Calculations on an O vacancy (3.7 Å into the amorphous Al2O3 from the electrode's outer plane; nearest its centre are Al at 1.7 Å, Al at 1.8 Å and Al at 1.9 Å) in a stack of Mo(110)/amorphous Al2O3/Mo(110) with an excess of 6.2 O atoms nm⁻² with PBEsol on r²SCAN geometries (remark: atoms' shifts narrowly missed their lab check; one small model of the interface; the stack has a lower, rebuilt form) yield a change in initial-state Al 2p binding energy caused by the defect at one atom 3.2 Å from its centre of -0.02 eV, a change in initial-state O 1s binding energy caused by the defect at one atom 3.4 Å from its centre of 0.03 eV and a change in initial-state Al 2p binding energy caused by the defect at one atom 3.7 Å from its centre of 0.00 eV.

Calculations on an O vacancy (charge 0; 2.6 Å into the amorphous Al2O3 from the interface; nearest its centre are Al at 1.5 Å, Al at 1.8 Å and Al at 1.9 Å) in a stack of a-Al2O3/(-201) β-Ga2O3 heterostructure with PBEsol on HSE06 geometries (remark: atoms' shifts narrowly missed their lab check; one small model of the interface; the glass has partly ordered) yield a change in initial-state Al 2p binding energy caused by the defect at one atom 1.5 Å from its centre of 0.00 eV, a change in initial-state Al 2p binding energy caused by the defect at one atom 1.8 Å from its centre of 0.22 eV, a change in initial-state Al 2p binding energy caused by the defect at one atom 1.9 Å from its centre of 0.32 eV, a change in initial-state O 1s binding energy caused by the defect at one atom 2.3 Å from its centre of 0.44 eV, an initial-state ΔBE(O 1s) due to the defect (single atom, 3rd highest ΔBE of 3 site types 2.7 Å from defect center) of -0.08 eV and an initial-state contribution to the defect-induced O 1s binding-energy shift ΔEB of an individual atom 2.7 Å from the defect center (algebraically 2nd highest of 3 distinct shifts at that distance) of 0.19 eV.